α-quartz O2Si in P3221, P_O, spin magnetic moments of 0 and 1 μB in charge states +5 and +4, respectively
functional: r²SCAN
remark: it has rearranged away from the named sites; an unsure charge correction; such values missed their lab check
E(q = +5, Req of q = +4) − E(q = +5, Req of q = +5): 1.62 eV
E(q = +4, Req of q = +5) − E(q = +4, Req of q = +4): 2.82 eV

reactant complex of the gas-phase oxidative addition MoCp(CO)(NO) + SiH2Cl2 → MoH(SiHCl2)Cp(CO)(NO), singlet state
functional: ωB97X-D3(BJ) (ωB97X-V for some structures)
S_rel (298 K, 1 bar, separated reactants as zero): -181.9 J/(mol K)